BaCo₀.₅Mg₀.₅F₄ (space group #1), randomly mixed alloy
functional: r2SCAN+U
mean first-shell distance R for Co–F pairs: 2.05 Å
mean first-shell distance R for Mg–F pairs: 2.00 Å